Calculated properties

According to r²SCAN, Rh4PdPt4 (I4/mmm) has a plasma frequency of 6.08 eV, a rms Fermi velocity of 4.03 ×10⁵ m/s, a resistivity times mean free path of 6.48 ×10⁻¹⁶ Ω m², a lowest plasma frequency of 5.96 eV, a highest plasma frequency of 6.31 eV and a resistivity times mean free path along best axis of 6.03 ×10⁻¹⁶ Ω m².
At the r²SCAN level, Ag14AuAl (Amm2) shows a plasma frequency of 7.08 eV, a rms Fermi velocity of 11.3 ×10⁵ m/s, a resistivity times mean free path of 11.8 ×10⁻¹⁶ Ω m², a lowest plasma frequency of 6.86 eV, a highest plasma frequency of 7.23 eV and a resistivity times mean free path along best axis of 11.5 ×10⁻¹⁶ Ω m².
At the r²SCAN level, BaCuP (P6₃/mmc) shows a plasma frequency of 0.67 eV, a rms Fermi velocity of 2.33 ×10⁵ m/s, a resistivity times mean free path of 292 ×10⁻¹⁶ Ω m², a lowest plasma frequency of 0.39 eV, a highest plasma frequency of 0.78 eV and a resistivity times mean free path along best axis of 236 ×10⁻¹⁶ Ω m².
According to r²SCAN, Mg₄PdGa (I422) has a plasma frequency of 5.70 eV, a rms Fermi velocity of 8.74 ×10⁵ m/s, a resistivity times mean free path of 14.0 ×10⁻¹⁶ Ω m², a lowest plasma frequency of 5.44 eV, a highest plasma frequency of 5.83 eV and a resistivity times mean free path along best axis of 13.7 ×10⁻¹⁶ Ω m².
At the r²SCAN level, Mg₂Cu₂AgZn₅ (P4/mbm) shows a plasma frequency of 5.94 eV, a rms Fermi velocity of 8.23 ×10⁵ m/s, a resistivity times mean free path of 12.7 ×10⁻¹⁶ Ω m², a lowest plasma frequency of 5.55 eV, a highest plasma frequency of 6.66 eV and a resistivity times mean free path along best axis of 10.7 ×10⁻¹⁶ Ω m².
According to r²SCAN, Zr₃NiAl₃Ge₂ (P6̄2m) has a plasma frequency of 2.65 eV, a rms Fermi velocity of 3.14 ×10⁵ m/s, a resistivity times mean free path of 24.2 ×10⁻¹⁶ Ω m², a lowest plasma frequency of 1.70 eV, a highest plasma frequency of 3.02 eV and a resistivity times mean free path along best axis of 19.0 ×10⁻¹⁶ Ω m².
At the r²SCAN level, Sc₁₂TiIn₃ (P4/mmm) shows a plasma frequency of 1.79 eV, a rms Fermi velocity of 2.12 ×10⁵ m/s, a resistivity times mean free path of 36.4 ×10⁻¹⁶ Ω m², a lowest plasma frequency of 1.54 eV, a highest plasma frequency of 1.91 eV and a resistivity times mean free path along best axis of 31.2 ×10⁻¹⁶ Ω m².
According to r²SCAN, Y₂GaAl₂ (C2/m) has a plasma frequency of 2.61 eV, a rms Fermi velocity of 3.41 ×10⁵ m/s, a resistivity times mean free path of 26.7 ×10⁻¹⁶ Ω m², a lowest plasma frequency of 2.19 eV, a highest plasma frequency of 3.14 eV and a resistivity times mean free path along best axis of 18.7 ×10⁻¹⁶ Ω m².
According to r²SCAN+rVV10, BaPd₂Bi₂ (I4/mmm) has a plasma frequency of 4.40 eV, a rms Fermi velocity of 7.18 ×10⁵ m/s, a resistivity times mean free path of 18.4 ×10⁻¹⁶ Ω m², a lowest plasma frequency of 4.35 eV, a highest plasma frequency of 4.51 eV and a resistivity times mean free path along best axis of 18.0 ×10⁻¹⁶ Ω m².
According to r²SCAN, Zr3Cu (Imm2) has a plasma frequency of 3.37 eV, a rms Fermi velocity of 3.25 ×10⁵ m/s, a resistivity times mean free path of 14.9 ×10⁻¹⁶ Ω m², a lowest plasma frequency of 2.77 eV, a highest plasma frequency of 3.81 eV and a resistivity times mean free path along best axis of 12.4 ×10⁻¹⁶ Ω m².
At the r²SCAN level, FeCo (P21/m) shows a plasma frequency of 6.76 eV, a rms Fermi velocity of 6.66 ×10⁵ m/s, a resistivity times mean free path of 9.19 ×10⁻¹⁶ Ω m², a lowest plasma frequency of 6.64 eV, a highest plasma frequency of 6.82 eV and a resistivity times mean free path along best axis of 8.93 ×10⁻¹⁶ Ω m².
At the r²SCAN level, Ca₂RuPtN (P4/mmm) shows a plasma frequency of 6.28 eV, a rms Fermi velocity of 8.34 ×10⁵ m/s, a resistivity times mean free path of 10.6 ×10⁻¹⁶ Ω m², a lowest plasma frequency of 5.89 eV, a highest plasma frequency of 7.00 eV and a resistivity times mean free path along best axis of 8.00 ×10⁻¹⁶ Ω m².